Calculated properties

otherwise H-terminated Si(001)-(2×1), reaction GeH3* + H* → GeH2* + H2(g) (elimination from an adsorbed fragment; the group's H leaves with the other site's H) at the two atoms of one dimer (Ge-GeH3 and Ge-H), lateral cell area of 2.36 nm²; r2SCAN+rVV10; TS distance between the two H atoms that become bonded 0.76 Å; TS bond length of the shorter of the two Ge–H bonds that are cleaved 2.49 Å; TS bond length of the longer of the two Ge–H bonds that are cleaved 2.74 Å; lower limit of the transition-state imaginary frequency 76 1/cm
H-covered Si(001)-2×1, reaction H* + H* → H2(g) (recombinative desorption) with one atom from each of two neighbouring top atoms that aren't dimerised (SiH-H and GeH-H), 2.36 nm² cell; r2SCAN+rVV10; TS distance between the two H atoms that become bonded 0.85 Å; R(Si-H) in the transition-state geometry, bond broken 1.82 Å; R(Ge-H) in the transition-state geometry, bond broken 2.33 Å; lower limit of the transition-state imaginary frequency 807 1/cm